Simulation summary

HSE run on indium monoantimonide (InSb), C interstitial (C_i) finished: distance from the C atom to its nearest neighbour, Sb (charge 0) = 2.17 Å